First-principles data

[r2SCAN meta-GGA] TiCoNiPt in Pmmm: formation energy from the elements = -0.57 eV per atom
[r2SCAN shifted to the HSE06 gap] double perovskite strontium magnesium molybdenum oxide in I4/m: index of refraction at 589 nm for light polarized perpendicular to the c-axis = 2.25, refractive index along the c axis at 589 nm = 2.26
[r2SCAN meta-GGA] Pd5AuSn4 in Immm: formation energy from the elements = -0.37 eV per atom
[r2SCAN meta-GGA] Ni5HfSi in P4/mmm: V_zz at the Hf nucleus = 3.01 ×10²¹ V/m², EFG asymmetry (Hf) = 0.00, absolute value of eQV_zz/h at the hafnium nucleus = 245 MHz, maximum hafnium nuclear quadrupole resonance (NQR) frequency = 52.5 MHz, V_zz at the Si nucleus = 1.50 ×10²¹ V/m², EFG asymmetry (Si) = 0.00